We ran r²SCAN on ZrK2Cl3F3 (P-3) and found that its cell volume per atom is 24 Å³/atom.

We ran r²SCAN on SnZnCaN2 (Pbca) and found that its cell volume per atom is 15 Å³/atom.

When W2Nb2Cr5O18 (P4_2nm) is calculated with r²SCAN+U, the cell volume per atom is 11 Å³/atom.

We ran r²SCAN on Ga2MgC2 (P2_1/m) and found that its cell volume per atom is 16 Å³/atom.

We ran r²SCAN+rVV10 on BiSnF5 (P21) and found that its cell volume per atom is 15 Å³/atom.

We ran r²SCAN+U on Y12Cu11WO28 (P1) and found that its cell volume per atom is 14 Å³/atom.

When AgRuO5P (C2/m) is calculated with r²SCAN+rVV10, the cell volume per atom is 11 Å³/atom.

When NbS3-HP is calculated with r²SCAN+rVV10, the cell volume per atom is 19 Å³/atom.

When PdMn2 (Cmmm) is calculated with r²SCAN, the cell volume per atom is 15 Å³/atom.

We ran r²SCAN on Sc2Co3Ni5 (R3m) and found that its cell volume per atom is 13 Å³/atom.

We ran r²SCAN+rVV10 on LaHf3As4 (P63/mmc) and found that its cell volume per atom is 22 Å³/atom.

We ran r²SCAN+U on ZrPd2CoO6 (P-1) and found that its cell volume per atom is 11 Å³/atom.